We ran DFT-r2SCAN on an O atom (bonded to 1 In and 3 Zn; 2.54 Å from the defect) at interstitial H (charge -1; as H on metal; nearest metals In at 1.9 Å, Zn at 2.0 Å, In at 2.2 Å, In at 3.2 Å and In at 3.2 Å) in amorphous ternary oxide containing indium and zinc in a mole ratio of 1 to 2 (remark: such values missed their lab check; a learned potential made the glass; usually not the lowest form at this charge) and found that its nuclear quadrupole coupling constant C_Q of ¹⁷O is -2.87 MHz and its electric field gradient asymmetry parameter is 0.54.
We ran LAK on r2SCAN geometries on an O atom (of a hydroxyl; neighbours Zn at 2.01 Å (which has 5 O), Ga at 2.06 Å (6 O); H at 0.967 Å; 0.97 Å from the defect) at interstitial H (charge -1; as a hydroxyl; nearest metals Zn at 2.5 Å, Ga at 2.5 Å, Zn at 2.5 Å, Ga at 2.7 Å and Zn at 3.0 Å) in amorphous In-Ga-Zn-O (In:Ga:Zn = 1:3:6) (remark: such values missed their lab check; a learned potential made the glass; metals trap two of the electrons, and in HSE06 such forms are almost never as stable as charge +1; includes a lasting rearrangement of the glass) and found that its nuclear quadrupole coupling constant C_Q of ¹⁷O is -7.08 MHz and its electric field gradient asymmetry parameter is 0.72.
We ran DFT-r2SCAN on an O atom (bonded to 1 In and 2 Ga at 1.82 to 2.04 Å) in amorphous ternary oxide containing indium and gallium in a mole ratio of 2 to 1 (no defects, quench #7) (remark: such values missed their lab check; a learned potential made the glass) and found that its nuclear quadrupole coupling constant C_Q of ¹⁷O is 5.72 MHz and its electric field gradient asymmetry parameter is 0.18.
When an O atom (bonded to 3 Ga at 1.85 to 1.89 Å) (the higher in coupling of 2 such) in am-Ga₂O₃ (no defects, quench #7) is calculated with HSE06 on r2SCAN geometries (remark: such values missed their lab check; a learned potential made the glass), the nuclear quadrupole coupling constant C_Q of ¹⁷O is 5.89 MHz.
We ran DFT-r2SCAN on an O atom (bonded to 4 In; 3.14 Å from the defect) at an O vacancy with one H 2.3 Å away (charge -1; as H on metal; the missing O was bonded to 1 In and 2 Zn; the metals nearest to the vacant site are Zn at 1.5 Å, Zn at 1.6 Å, In at 1.8 Å, In at 3.0 Å and In at 3.7 Å) in amorphous ternary oxide containing indium and zinc in a mole ratio of 5 to 1 (remark: such values missed their lab check; a learned potential made the glass; it may ionize in a larger cell; metals trap two of the electrons, and in HSE06 such forms are almost never as stable as charge +1) and found that its nuclear quadrupole coupling constant C_Q of ¹⁷O is 2.01 MHz and its electric field gradient asymmetry parameter is 0.66.
We ran LAK on r2SCAN geometries on an O atom (bonded to 3 In and 1 Ga; 3.38 Å from the defect) at an O vacancy (charge +2; the missing O was bonded to 1 In and 2 Ga; nearest metals Ga at 2.3 Å, Ga at 2.4 Å, In at 2.6 Å, Zn at 2.8 Å and Ga at 3.1 Å) in amorphous In-Ga-Zn-O (In:Ga:Zn = 2:3:1) (remark: such values missed their lab check; a learned potential made the glass; includes a lasting rearrangement of the glass) and found that its nuclear quadrupole coupling constant C_Q of ¹⁷O is 2.50 MHz.
We ran HSE06 on r2SCAN geometries on an O atom (bonded to 2 In and 2 Zn; 3.70 Å from the defect) at an O vacancy (charge +2; the missing O was bonded to 3 In and 1 Zn; nearest metals Zn at 2.1 Å, In at 2.2 Å, In at 2.4 Å, In at 2.6 Å and In at 3.5 Å) in amorphous In-Ga-Zn oxide (In:Ga:Zn = 2:1:3) (remark: such values missed their lab check; a learned potential made the glass; includes a lasting rearrangement of the glass) and found that its nuclear quadrupole coupling constant C_Q of ¹⁷O is -2.59 MHz.
We ran LAK on r2SCAN geometries on an O atom (bonded to 1 Ga and 2 Zn; 3.92 Å from the defect) at an O vacancy (charge 0; the missing O was bonded to 1 Ga and 3 Zn; nearest metals Zn at 1.6 Å, Zn at 1.7 Å, Ga at 1.8 Å, Zn at 2.3 Å and Zn at 3.5 Å) in amorphous ternary oxide containing gallium and zinc in a mole ratio of 1 to 2 (remark: such values missed their lab check; a learned potential made the glass) and found that its nuclear quadrupole coupling constant C_Q of ¹⁷O is 4.36 MHz.